r2SCAN+rVV10 predicts that a free-standing (0001) film of 7 cation layers cut from wurtzite (P63mc) ZnO (2×2 cell, with 2 × (OH⁻ added on the positive face and H⁺ added on the negative face), doped with 2 N for O and 1 O vacancy per 36 Å² cell, dopants in the outermost cation layer at the polarization's positive face) (remark: not checked against measurements) has a nearest-neighbor N–N distance of 3.87 Å, a nearest oxygen vacancy–nitrogen distance of 2.66 Å and an average bond vector change in regions remote from the dopants of 0.01 Å.